First-principles data

When an In atom (neighbours O at 2.09, 2.18, 2.19, 2.34, 2.34 and 2.40 Å; nearest metal Ga at 2.99 Å; 5.04 Å from the defect) at an O vacancy (charge +1; the missing O was bonded to 2 In and 1 Zn; nearest metals In at 2.1 Å, Zn at 2.5 Å, In at 2.5 Å, Ga at 3.1 Å and Ga at 3.6 Å) in amorphous InGaZnO4 of low density (4.75 g/cm³) is calculated with LAK on r²SCAN geometries (remark: a learned potential made the glass; this form is never the stable one in HSE06), the l = 0 component of the spin population in the atom's PAW augmentation sphere is 0.008 electrons, the p contribution to the atom's net spin in its projector augmented-wave (PAW) sphere is 0.007 electrons and the d contribution to the atomic spin moment inside the PAW sphere is 0.001 electrons.